Computed values

r2SCAN meta-GGA gives Gd2Pt2Pb (space group P4/mbm, No. 127) a calculated density of 13.20 g cm⁻³, a signed distance to the hull of all other phases (positive above) of -22 meV atom⁻¹, an atomisation energy per atom of 5.54 eV/atom and a density of states at the Fermi level of 0.45 per eV per atom.
r²SCAN+rVV10 gives KNbV2O8 (space group R-3m, No. 166) a magnetic moment per atom of 0.00 μB/atom.
r2SCAN meta-GGA predicts that Ba2B6O11 (space group Fdd2, No. 43) has a calculated electronic band gap of 6.15 eV.
r²SCAN+U predicts that Cs3NiO2(O2)2 (space group P-1, No. 2) has a cell volume per atom of 22.9 Å3/atom.